Computed values

Compound; Space group; Functional; Shear modulus μ [GPa]; Elastic modulus (E) [GPa]; experiment
pyrite FeS2; Pa-3; r2SCAN; 145; 332; shear modulus = 125.7 GPa (pyrite, single crystal, 298 K), Young's modulus = 299.9 GPa (pyrite)
Cd2Mg6SeS7; I4/mmm; r2SCAN; 49; 122; -
AlZnCuAgSe4; I-4; r2SCAN; 18; 50; -
TaTiO3N; P2_1; r2SCAN; 123; 317; -
WO5Se; P2_1/m; r2SCAN+D4; 27; 70; -
MgMo3Te4I4; R3m; r2SCAN+rVV10; 21; 52; -
IrBi6O12; R-3; r2SCAN; 26; 71; -
SrB2O4; C2; r2SCAN; 38; 98; -
Co3Bi3O11; Pn-3; r2SCAN; 79; 205; -
Co5CaO10; C2/c; r2SCAN+U; 46; 114; -
Be2GaO5B; Imma; r2SCAN; 107; 273; -
GaSCl; P213; r2SCAN; 7; 16; -